DFT results

formula	symmetry	method	result
triclinic CuMgP₂O₇	P1̄	derived from the RPA on the spins' coupling (on r2SCAN+U's orbitals)	E_FM − E_AFM for the lowest antiparallel configuration (RPA) 4.4 meV per magnetic atom
tetragonal MnGa₃	P4₂/mnm	r2SCAN+DMFT at 600 K with a fixed double counting, paramagnetic	calculated paramagnetic-phase band gap from dynamical mean-field theory 0.0 eV; largest equal-time local moment ⟨m_z²⟩^(1/2) from dynamical mean-field theory (DMFT) 2.07 Bohr magnetons; maximum persistent local magnetic moment along one axis in the paramagnetic state (DMFT) 0.80 Bohr magnetons
orthorhombic (SeOF₃)(AsF₆)	Pnma	HSE	calculated VBM–CBM gap 4.60 eV
cubic Ti₇TaC₈	Fm3̄m	r²SCAN	volume per atom 10.3 Å3/atom